Calculated properties

all-amorphous SiO2-on-InGaZnO4 stack, Si atom (bonded to 4 O at 1.58 to 1.68 Å; 3.3 Å from the defect's centre; 0.3 Å into the amorphous SiO2 from the interface) at an O vacancy (charge +2; 3.2 Å into the amorphous SiO2 from the interface) in a stack by PBEsol ΔSCF on HSE06 geometries (remark: atoms' shifts narrowly missed their lab check; one small model of the interface; includes a wider rearrangement of the stack; atoms move off their sites; the frozen core made Si's shifts 12% too large in test molecules) => core-level Si 2p binding-energy shift (relative to the mean line inside the amorphous SiO2 without the defect) -0.04 eV, initial-state part of the Si 2p shift (relative to the mean line inside the amorphous SiO2 without the defect) 0.47 eV, final-state (screening) part of the Si 2p shift (relative to the mean line inside the amorphous SiO2 without the defect) -0.51 eV
Si(110) with an overlayer of SiO2, Si atom (bonded to 1 O at 1.66 Å and 3 Si at 2.32 to 2.35 Å; 4.9 Å from the defect's centre; 1.1 Å into the Si from the interface) at interstitial H (charge -1; 0.3 Å into the Si from the interface) in a stack by r²SCAN ΔSCF on HSE06 geometries (remark: atoms' shifts narrowly missed their lab check; one small model of the interface; the frozen core made Si's shifts 12% too large in test molecules) => core-level Si 2p binding-energy shift (relative to the mean line inside the Si without the defect) 0.43 eV
4H-silicon carbide, Pt(i), 4H polytype, charge +2, atom: Si with 3 C at 1.80 to 1.99 Å and 1 Pt at 2.19 Å, 2.2 Å from the defect by r²SCAN ΔSCF (remark: such values missed their lab check; the frozen core may make Si's shifts 10 to 20% too large) => core-level Si 2p binding-energy shift (relative to the same site in the perfect crystal) 1.10 eV, core-level Si 2p binding-energy shift (relative to the mean over Si's sites in the perfect crystal) 1.08 eV, initial-state part of the Si 2p shift (relative to the same site in the perfect crystal) 1.37 eV, final-state (screening) part of the Si 2p shift (relative to the same site in the perfect crystal) -0.27 eV
monoclinic HfO2(001) film on an amorphous SiO2 substrate, Si atom (bonded to 1 F at 1.57 Å and 3 O at 1.61 to 1.67 Å; bonded to the added F; 1.4 Å into the amorphous SiO2 from the interface) at an O vacancy with added 2 F (charge 0; 0.1 Å into the amorphous SiO2 from the interface) in a stack by r²SCAN ΔSCF on HSE06 geometries (remark: atoms' shifts narrowly missed their lab check; one small model of the interface; atoms move off their sites; the frozen core made Si's shifts 12% too large in test molecules) => core-level Si 2p binding-energy shift (relative to the mean line inside the amorphous SiO2 without the defect) 0.31 eV
alpha-alumina, Zn(Al)-Si(Al), charge 0, atom: Si with 6 O at 1.82 Å, part of the defect by PBEsol ΔSCF on r²SCAN geometries (remark: such values missed their lab check; the frozen core may make Si's shifts 10 to 20% too large) => core-level Si 2p binding-energy shift (relative to Si on Al's site at charge +1) -0.60 eV
Si0.5Ge0.5 grown pseudomorphically on Si(001), Si atom (bonded to 1 Si at 2.36 Å and 2 Ge at 2.39 to 2.56 Å; 2.0 Å from the defect's centre; 3.5 Å into the Si0.5Ge0.5 from the interface) at a Ge vacancy (charge 0; 2.1 Å into the Si0.5Ge0.5 from the interface) in a stack by PBEsol ΔSCF on HSE06 geometries (remark: atoms' shifts narrowly missed their lab check; one small model of the interface; the frozen core made Si's shifts 12% too large in test molecules) => core-level Si 2p binding-energy shift (relative to the mean line inside the Si0.5Ge0.5 without the defect) 0.00 eV, initial-state part of the Si 2p shift (relative to the mean line inside the Si0.5Ge0.5 without the defect) 0.40 eV, final-state (screening) part of the Si 2p shift (relative to the mean line inside the Si0.5Ge0.5 without the defect) -0.40 eV
cubic yttrium oxide, Vac(O)-Si(Y), charge +3, on the Y site with 6 O at 2.25 to 2.33 Å, atom: Si with 4 O at 1.67 to 1.69 Å, part of the defect by HSE06 ΔSCF on r²SCAN geometries (remark: such values missed their lab check; the frozen core may make Si's shifts 10 to 20% too large) => core-level Si 2p binding-energy shift (relative to Si on Y's site at charge +1) 0.50 eV
ZrO2/SiO2/Si(001), Si atom (bonded to 1 O at 1.68 Å and 3 Si at 2.39 to 2.49 Å; 1.3 Å from the defect's centre; 0.3 Å into the Si from the Si/SiO2 interface at the channel's upper face) at an O vacancy (charge 0; 0.1 Å into the amorphous SiO2 from the Si/SiO2 interface at the channel's upper face) in a stack by HSE06 ΔSCF (remark: atoms' shifts narrowly missed their lab check; one small model of the interface; the frozen core made Si's shifts 12% too large in test molecules) => core-level Si 2p binding-energy shift (relative to the same atom without the defect) -0.65 eV
Si0.5Ge0.5(001)/SiO2 heterostructure with the Si0.5Ge0.5 epitaxially strained to Si, Si atom (bonded to 2 O at 1.65 to 1.66 Å and 2 Si at 2.30 to 2.32 Å; 2.5 Å from the defect's centre; 0.8 Å into the Si0.5Ge0.5 from the interface) at interstitial H (charge -1; 3.3 Å into the Si0.5Ge0.5 from the interface) in a stack by PBEsol ΔSCF on HSE06 geometries (remark: atoms' shifts narrowly missed their lab check; one small model of the interface; the alloy is an ordered stand-in; the frozen core made Si's shifts 12% too large in test molecules) => core-level Si 2p binding-energy shift (relative to the same atom without the defect) -0.59 eV, initial-state part of the Si 2p shift (relative to the same atom without the defect) -0.57 eV, final-state (screening) part of the Si 2p shift (relative to the same atom without the defect) -0.02 eV
Si(001) with an overlayer of Si4O5N2, Si atom (bonded to 1 H at 1.51 Å, 1 O at 1.66 Å and 2 Si at 2.32 to 2.35 Å; bonded to the added H; 1.1 Å into the Si from the interface) at a regular Si-Si bond with added 2 H (charge +2; 0.6 Å into the Si from the interface) in a stack by r²SCAN ΔSCF on HSE06 geometries (remark: atoms' shifts narrowly missed their lab check; one small model of the interface; the frozen core made Si's shifts 12% too large in test molecules) => core-level Si 2p binding-energy shift (relative to the mean line inside the Si without the defect) 2.02 eV
amorphous SiO2/monolayer MoS2 stack, Si atom (bonded to 4 O at 1.57 to 1.77 Å; 3.4 Å from the defect's centre; 4.5 Å into the amorphous SiO2 from the interface) at an O vacancy (charge +2; 2.7 Å into the amorphous SiO2 from the interface) in a stack by r²SCAN ΔSCF on HSE06+D3(BJ) geometries (remark: atoms' shifts narrowly missed their lab check; one small model of the interface; atoms move off their sites; not converged with the cell's size; the frozen core made Si's shifts 12% too large in test molecules) => core-level Si 2p binding-energy shift (relative to the mean line inside the amorphous SiO2 without the defect) 1.63 eV
Al2O3/4H-SiC(0001), Si atom (bonded to 1 H at 1.76 Å and 3 C at 1.83 to 1.87 Å; bonded to the added H; 6.1 Å into the 4H-SiC from the interface at the Si face (0001) of 4H-SiC) at interstitial H (charge +1; 4.6 Å into the 4H-SiC from the interface at the Si face (0001) of 4H-SiC) in a stack by PBEsol ΔSCF on HSE06 geometries (remark: atoms' shifts narrowly missed their lab check; one small model of the interface; the frozen core made Si's shifts 12% too large in test molecules) => core-level Si 2p binding-energy shift (relative to the same atom without the defect) 1.03 eV, initial-state part of the Si 2p shift (relative to the same atom without the defect) 1.09 eV, final-state (screening) part of the Si 2p shift (relative to the same atom without the defect) -0.06 eV
nitrided SiO2/4H-SiC (polar faces), Si atom (bonded to 1 H at 1.80 Å and 3 C at 1.81 Å; bonded to the added H; 3.8 Å into the 4H-SiC from the interface at the Si face (0001) of 4H-SiC) at interstitial H (charge +1; 2.0 Å into the 4H-SiC from the interface at the Si face (0001) of 4H-SiC) in a stack by PBEsol ΔSCF on HSE06 geometries (remark: atoms' shifts narrowly missed their lab check; one small model of the interface; the frozen core made Si's shifts 12% too large in test molecules) => core-level Si 2p binding-energy shift (relative to the same atom without the defect) 0.99 eV, initial-state part of the Si 2p shift (relative to the same atom without the defect) 1.08 eV, final-state (screening) part of the Si 2p shift (relative to the same atom without the defect) -0.09 eV
monoclinic hafnium oxide, Si(Hf)-Ba(Hf), charge -2, atom: Si with 5 O at 1.65 to 1.89 Å, part of the defect by r²SCAN ΔSCF (remark: such values missed their lab check; the frozen core may make Si's shifts 10 to 20% too large) => core-level Si 2p binding-energy shift (relative to Si on Hf's site at charge 0) -0.45 eV, initial-state part of the Si 2p shift (relative to Si on Hf's site at charge 0) -0.32 eV, final-state (screening) part of the Si 2p shift (relative to Si on Hf's site at charge 0) -0.13 eV
beta-Si3N4 in P63/m, Hf on Si's site next to a vacancy of N, charge -1, on the N site with 3 Si at 1.73 Å, atom: Si with 3 N at 1.78 to 1.81 Å, 1.7 Å from the defect by PBEsol ΔSCF on r²SCAN geometries (remark: such values missed their lab check; the frozen core may make Si's shifts 10 to 20% too large) => core-level Si 2p binding-energy shift (relative to the perfect crystal) -1.86 eV
orthorhombic Hf0.5Zr0.5O2(100) on amorphous SiO2, Si atom (bonded to 3 O at 1.60 to 1.75 Å and 1 Hf at 2.96 Å; 1.3 Å from the defect's centre; 0.2 Å into the amorphous SiO2 from the interface) at an O vacancy (charge 0; 0.4 Å into the orthorhombic Hf0.5Zr0.5O2 from the interface) in a stack by r²SCAN ΔSCF on HSE06 geometries (remark: atoms' shifts narrowly missed their lab check; one small model of the interface; the alloy is an ordered stand-in; the frozen core made Si's shifts 12% too large in test molecules) => core-level Si 2p binding-energy shift (relative to the same atom without the defect) -1.25 eV